First-principles data

| Compound | Symmetry | System | Functional | Remark | Result |
|---|---|---|---|---|---|
| rock-salt lead selenide | - | Pd substituting for Pb (Pd_Pb), 1 in every 16 substituted | MS-PBEl | doubtful: it includes the strain energy of another functional's geometry | substitution energy 2.04 eV |
| Ba₂Bi₂NiTe₂O₁₂ | R-3 | - | r2SCAN | - | largest spin moment on one atom 1.691 μB |
| Nb₂Mo | I4/mmm | (001) slab, thickness t = 14.6 Å | PBEsol | - | surface energy 2.84 J/m2 |
| Hf₃Zr₃VBi₂ | P31m | - | HSEsol | doubtful: the average over energy may be far from the value at the Fermi level itself, and can even change the other way | density of states within about 0.4 eV of the Fermi level 0.600 states/eV per atom |
| UNi2 | P63/mmc | (10-10) surface, 8.4 Å film | PBEsol | - | surface energy 2.24 J/m2 |
| CeAu₄ZnGa | I-4m2 | - | PBEsol | - | formation energy -0.47 eV/atom |
| Mg₂Cd₃S₃Te₂ | R3m | - | WC | doubtful: the gap is so narrow that the bands may be inverted | hole mass (harmonic mean over directions) 0.272 m_e |
| PdNi₅ | P-3m1 | (10-10) slab, thickness t = 4.4 Å | r2SCAN+rVV10 | - | work function 4.68 eV |